Computed values

compound  space group  case  method  remark  result
SnPt3Se8  P2/m  neutral antisite Se on the Pt sublattice (Se_Pt) (site 3 of 3), 24-atom cell  HSE06+D3(BJ)  -  calculated widest gap near the Fermi level 0.399 eV; calculated gap between filled and empty levels 0.399 eV
(0001)-oriented Ag4CuS2 surface  R-3m  14.2 Å film  PBEsol  -  density of states within about 0.2 eV of the Fermi level 0.360 states/eV per atom
MgSn2  C2/m  -  PBEsol  -  shortest distance between two atoms 2.997 Å
(100)-oriented Y2VAsO8 surface  I-4m2  10.6 Å film  HSE06  -  surface energy 0.57 J/m²
YTi6Sn4  R-3m  -  PET-OMat-S (machine-learned potential)  -  lowest optical phonon at the zone centre (negative if imaginary) 67.24 cm⁻¹
Mg3Pt2PdGa3  P31m  neutral antisite Ga on the Pt sublattice (Ga_Pt), 27-atom cell, from the pure elements  r2SCAN  -  formation energy 1.73 eV
TaTi3Mo5  Cm  -  PBEsol  -  volume 15.7 Å³ per atom
Mn3CuSn2S8  R3m  neutral antisite Mn on the Sn sublattice (Mn_Sn) (6-fold site), 28-atom cell  PBEsol  -  mean outward shift of the defect site's first shell of neighbours -0.290 Å; largest shift of a host atom 0.848 Å
antifluorite Li2O  -  Sb replacing Li (Sb_Li), 1 in 16  SevenNet-l3i5 (machine-learned potential)  -  substitution energy 5.21 eV
CaLa2HfO6  P2_1/c  -  HISS+SOC  -  calculated band gap 7.29 eV
ScIrCoB2  I-4m2  -  r2SCAN  -  lattice constant a 3.625 Å; lattice constant c 8.560 Å
MgYPt4Al2  R-3m  (11-20) surface, 4.3 Å film  PBEsol  doubtful  density of states within about 0.2 eV of the Fermi level 0.406 states/eV per atom
(11-20)-oriented Cd2In2O5 surface  R3m  5.3 Å film  HSE06  -  calculated band gap 1.84 eV
HfNb2N3  P-6m2  C replacing N (C_N) (site 1 of 3), 1 in 24  optPBE-vdW  -  density of states within about 0.4 eV of the Fermi level 0.293 states/eV per atom
(001)-oriented Rh4InSn6 surface  I-42m  14.5 Å film  MS1  doubtful: it includes the strain energy of another functional's geometry  surface energy 1.05 J/m²
Nb2MoReSe8  Pmm2  neutral antisite Re on the Nb sublattice (Re_Nb) (site 2 of 2), 24-atom cell, from the pure elements  optB88-vdW  doubtful: it includes the strain energy of another functional's geometry  formation energy 1.11 eV
CoCuAl  P3m1  -  PET-OMat-S (machine-learned potential)  -  shear modulus (Hill average) 52.68 GPa; Young's modulus (Hill average) 139.5 GPa; elastic constant C11 209.3 GPa; elastic constant C12 99.07 GPa; elastic constant C13 78.69 GPa; elastic constant C33 261.1 GPa
rhombohedral LaCuO3  -  Ag replacing Cu (Ag_Cu), 1 in 8  HISS  -  density of states within about 0.4 eV of the Fermi level 0.163 states/eV per atom
Lu2CAt2  P-3m1  -  HSE06+D3  -  calculated band gap 0.67 eV
Y2ScZn  P4mm  neutral C interstitial (C_i), 32-atom cell, from the pure elements  PET-MAD-S 1.6 (machine-learned potential)  -  formation energy -1.21 eV
beta-W  -  substitutional Lu (Lu_W) (12-fold site), 1 in 32  TPSS  doubtful: it includes the strain energy of another functional's geometry  substitution energy 2.38 eV
LaCu2F6  C2/m  (110) surface, 11.1 Å film  HISS  doubtful: this k-mesh is coarse for a metal  work function 4.62 eV
MgCo2AsP  Fmm2  -  PBEsol+SOC  -  density of states within about 0.4 eV of the Fermi level 0.625 states/eV per atom; energy of mixing from MgCo2P2 and MgCo2As2 in the I4/mmm structure 9.429 meV/atom
(100)-oriented TaMo surface  C2/m  15.9 Å film  HSE06  doubtful  density of states within about 0.2 eV of the Fermi level 0.476 states/eV per atom
SrSn2O3  Cmcm  -  vdW-DF2  -  volume 20.8 Å³ per atom
Co3Ni5  P2/m  neutral vacancy on the Ni sublattice (V_Ni) (site 3 of 3), 32-atom cell  r2SCAN  -  mean outward shift of the defect site's first shell of neighbours -0.028 Å; largest shift of a host atom 0.045 Å
ZrAuGa2  P4/mmm  Al replacing Ga (Al_Ga), 1 in 16  r2SCAN  -  substitution energy -0.12 eV
BaPbHf2O6  Imm2  N replacing O (N_O) (site 1 of 3), 1 in 18  DD-PBE0  -  net spin moment of the cell 1 μB
Y3Zr2N4  P-3m1  W replacing Zr (W_Zr), 1 in 8  PBEsol  -  substitution energy 3.53 eV
Zr6Sn2O  P4/mnc  neutral antisite Sn on the Zr sublattice (Sn_Zr) (14-fold site), 36-atom cell  rev-vdW-DF2  -  density of states within about 0.4 eV of the Fermi level 0.730 states/eV per atom
Ru3Ir  P6_3/mmc  Cu replacing Ru (Cu_Ru), 1 in 18  PBEsol  -  substitution energy 0.94 eV
(11-20)-oriented Fe2CoNi surface  R3m  4.9 Å film  HISS  doubtful: it includes the strain energy of another functional's geometry  surface energy 1.54 J/m²